{"compound": "Mo6PbSe4S4", "space_group": "No. 2", "system": "(001) biaxial strain, ε = +0.5%", "method": "GFN1-xTB (tight binding)", "remark": "doubtful: the average over energy may be far from the value at the Fermi level itself, and can even change the other way", "density of states within about 0.4 eV of the Fermi level [states/eV per atom]": 0.632}
{"compound": "RhCo", "space_group": "P-6m2", "method": "DFT-PBEsol", "density of states within about 0.4 eV of the Fermi level [states/eV per atom]": 1.260, "spin polarisation near the Fermi level [%]": -16.77, "largest spin moment on one atom [μB]": 1.785, "energy relative to the P63/mmc order [meV/atom]": -7.584}
{"compound": "Hf5NbC6", "space_group": "No. 12", "system": "(001) biaxial strain, ε = +2%", "method": "DFT-PBEsol", "density of states within about 0.4 eV of the Fermi level [states/eV per atom]": 0.195}
{"compound": "Si6C", "space_group": "No. 160", "method": "DFT (r2SCAN)", "density of states within about 0.4 eV of the Fermi level [states/eV per atom]": 0.078}
{"compound": "Ba3Ru2O7", "space_group": "No. 139", "system": "lattice parameters set to Sr3Ru2O7 values", "method": "optB88-vdW", "density of states within about 0.4 eV of the Fermi level [states/eV per atom]": 0.506, "spin polarisation near the Fermi level [%]": -15.54, "largest spin moment on one atom [μB]": 1.062}
{"compound": "NbMo3S7Se", "space_group": "No. 156", "method": "DFT (LDA)", "density of states within about 0.4 eV of the Fermi level [states/eV per atom]": 0.190}
{"compound": "iridium dioxide", "space_group": "No. 205", "method": "r2SCAN+D3(BJ)-ATM+SOC", "remark": "doubtful", "density of states within about 0.4 eV of the Fermi level [states/eV per atom]": 0.578}
{"compound": "Ba2Mn2Sb2O", "space_group": "No. 194", "system": "(0001) biaxial strain, ε = -1%", "method": "AM05", "density of states within about 0.4 eV of the Fermi level [states/eV per atom]": 0.494, "spin polarisation near the Fermi level [%]": -48.23, "largest spin moment on one atom [μB]": 4.158}
{"compound": "TaSi5C6", "space_group": "No. 156", "method": "GFN1-xTB (tight binding)", "density of states within about 0.4 eV of the Fermi level [states/eV per atom]": 0.229, "shear modulus (Hill average) [GPa]": 101.5, "Young's modulus (Hill average) [GPa]": 258.0, "elastic constant C11 [GPa]": 349.9, "elastic constant C12 [GPa]": 122.6, "elastic constant C13 [GPa]": 88.73}
{"compound": "Ag5InAsO6", "space_group": "No. 149", "method": "WC", "density of states within about 0.4 eV of the Fermi level [states/eV per atom]": 0.137}
{"compound": "WTi2VO8", "space_group": "C2/m", "system": "+1% biaxial strain in the (010) plane", "method": "DFT-PBE", "density of states within about 0.4 eV of the Fermi level [states/eV per atom]": 0.466, "spin polarisation near the Fermi level [%]": 50.99, "largest spin moment on one atom [μB]": 1.773, "energy relative to the unstrained cell [meV/atom]": 2.234, "mean in-plane stress, positive in tension [GPa]": 3.514}
{"compound": "KBa2Ta3O9", "space_group": "No. 164", "method": "MS2", "density of states within about 0.4 eV of the Fermi level [states/eV per atom]": 0.189}